Computed values

ordered Ta0.5Nb0.5S2 [No. 10]
functional: DFT (LDA)
remark: doubtful: it includes the strain energy of another functional's geometry
TaS2–NbS2 mixing energy (R-3m endmembers as reference): -1.883 meV per atom